First-principles data

Ga2Al2Se3S3 in P1, 1 + 1 superlattice; PBE; mean electron mass 0.24 m_e